- Br4CsNbS (C2, No. 5): r2SCAN+rVV10 elastic modulus c11 24.5 GPa, elastic modulus c12 8.6 GPa, elastic modulus c13 7.0 GPa, elastic modulus c22 17.0 GPa, elastic modulus c23 11.7 GPa, elastic modulus c33 29.7 GPa